| crystal | system | method | remark | result |
|---|---|---|---|---|
| freestanding HfO<sub>2</sub> membrane with (001) faces and 6 cation layers, derived from the polar oIII polymorph (Pca2_1) | polar axis c, 1×2 cell, with 1 × (OH⁻ added on the positive face and H⁺ added on the negative face) per 52 Å² cell | r2SCAN+rVV10 | not checked against measurements; sensitive to the arrangement of H; the k-mesh can miss a band edge | IE (positive polar face) 8.05 eV; ionization energy (IE) at the face with negative polarization charge 7.29 eV; electron affinity of the positive polar surface 3.75 eV; χ (P⁻ surface) 2.99 eV; calculated E<sub>gap</sub> (counting any surface states) 4.30 eV |
| freestanding ZrO<sub>2</sub> membrane with (111) faces and 3 cation layers, derived from the polar oIII polymorph (Pca2_1) | polar axis c, bare | r2SCAN+rVV10 | the same calculation in HSE06 missed its lab check; the k-mesh can miss a band edge | IE from the bulk valence band edge (P⁺ face) 6.92 eV; ionization energy (IE) from the bulk VBM at the face with negative polarization charge 7.70 eV |
| free-standing (111) slab of monoclinic (P21/c) Hf<sub>0.5</sub>Zr<sub>0.5</sub>O<sub>2</sub> with 5 cation layers | Hf and Zr in alternate planes, with 4 H2O taken up on each face per 49 Å² cell | one-shot HSE06 on r2SCAN+rVV10 orbitals and geometries | this method missed its lab check; sensitive to the arrangement of H; the k-mesh can miss a band edge | IE from the bulk valence band edge (higher-E<sub>vac</sub> face) 7.14 eV; ionization energy (IE) from the bulk VBM to the lower of the two faces' vacuum levels 7.03 eV |